Computed values

1. YIrGa3 (P21/m), 193Ir Mössbauer spectrum: DFT-r2SCAN Ir quadrupole splitting 2.54 mm/s, V_zz(Ir) 14.8 ×10²¹ V/m², asymmetry parameter of the electric field gradient at Ir 0.85
2. orthorhombic Ca5NbN4F2 (Amm2): r2SCAN shifted to the HSE06 gap a-axis refractive index at 589 nm 1.08, index of refraction for b-polarized light (589 nm) 2.25, refractive index at 589 nm for light polarized along c 2.25
3. tetragonal Ca5Ge2Sb (I4/mcm): DFT-r2SCAN V_zz(Ge) 14.1 ×10²¹ V/m², asymmetry parameter of the electric field gradient at Ge 0.15, Ge quadrupolar coupling magnitude 66.7 MHz, frequency of the uppermost Ge NQR line 11.1 MHz, V_zz(Sb) 3.19 ×10²¹ V/m², asymmetry parameter of the electric field gradient at Sb 0.43
4. CsBa2Mn2F11 (I4/mmm): r2SCAN with spin–orbit coupling Mn orbital moment for magnetization along the a axis -0.003 μ_B
5. rhombohedral Sr2CuAu6Si (R-3m): DFT-r2SCAN V_zz(Au) -26.7 ×10²¹ V/m², asymmetry parameter of the electric field gradient at Au 0.18, Au quadrupolar coupling magnitude 353 MHz, frequency of the uppermost Au NQR line 177 MHz
6. orthorhombic KBeP3O9 (P212121), T/K = 300: DFT-r2SCAN a-axis phonon thermal conductivity κ_ph 1.6 W/m·K, lattice thermal conductivity along the b axis 1.7 W/m·K, lattice thermal conductivity along the c axis 1.1 W/m·K
7. BaCuTeF (P4/nmm), on the r2SCAN structure: G0W0 and the Wannier-Mott model, for the lowest exciton, which may be dark or indirect (remark: with the binding by the Wannier–Mott model) calculated opt. band gap 2.12 eV; vs measured: band gap 2.3 eV (P4/nmm, 298 K, bulk)
8. Th2OsI2 (R-3m): r2SCAN+rVV10 Os quadrupolar coupling magnitude 368 MHz, frequency of the uppermost Os NQR line 184 MHz
9. Fe5GaAl2 (I4/mmm): r2SCAN with spin–orbit coupling magneto-crystalline anisotropy energy density K_MCA -0.31 MJ/m³, MAE -0.039 meV per magnetic atom
10. C15 NbCo2 (Fd-3m): DFT-r2SCAN spin wave stiffness D 458 meV Å², exchange stiffness 16 pJ/m
11. orthorhombic Ba2PtAuAl4 (Amm2), 197Au Mössbauer spectrum: DFT-r2SCAN Au quadrupole splitting 1.85 mm/s, V_zz(Au) 17.0 ×10²¹ V/m², asymmetry parameter of the electric field gradient at Au 0.40
12. orthorhombic LuTe3 (lutetium tritelluride) (Cmcm): r2SCAN with spin–orbit coupling (remark: The undoped crystal's own electrons and holes change the coefficient by 10 μV/K or more up to 10²⁰ per cm³ at 300 K, up to 10²¹ at 600 K and up to 10²¹ at 900 K, and the second set's often at heavier doping and lower temperature too. Those values, of which some even have their sign reversed, hang on the overlap, and on giving electrons and holes the same relaxation time. r2SCAN can close a real gap) intrinsic b-axis thermopower at room temperature 3 μV/K, intrinsic b-axis thermopower at 600 K 12 μV/K, intrinsic b-axis thermopower at 900 K 29 μV/K
13. orthorhombic CaIrGe2 (Cmcm), 193Ir Mössbauer spectrum: DFT-r2SCAN Ir quadrupole splitting 1.71 mm/s, V_zz(Ir) 10.0 ×10²¹ V/m², asymmetry parameter of the electric field gradient at Ir 0.82
14. orthorhombic ZrMn2GeC (Cmcm): r2SCAN with spin–orbit coupling Mn orbital moment for magnetization along the a axis 0.014 μ_B, orbital moment per Mn atom (M ∥ c) 0.011 μ_B
15. orthorhombic MnAl3 (Pnma): DFT-r2SCAN DOS at the Fermi level 0.36 per eV per atom
16. orthorhombic Ca2ZrO4 (Pbam), Nb substitutional on Zr (NbZr), growth conditions most conducive to defect formation: r2SCAN with HSE06 band edges defect formation energy E^f for a mid-gap Fermi level -0.80 eV